Calculated properties

## Ag_3 cluster on β-Si3N4(10-10) with 4.5 NH2 and 4.5 NH groups per nm², no reaction with the surface
rev-vdW-DF2 results
remark: the same calculation in r2SCAN+rVV10 missed its lab check; may include a change of the surface itself
flat-lying to heaped or upright conversion energy: 0.56 eV